According to r²SCAN, 6H-perovskite Ba3ZrIr2O9 has a 5p orbital population per Ba atom (occupied states) of 5.9, a barycentre of the filled part of the Ba 5p band referenced to the Fermi energy of -12.20 eV, a 4d orbital population per Zr atom (occupied states) of 1.9, a barycentre of the filled part of the Zr 4d band referenced to the Fermi energy of -4.58 eV, a 5d orbital population per Ir atom (occupied states) of 6.6 and a barycentre of the filled part of the Ir 5d band referenced to the Fermi energy of -4.09 eV.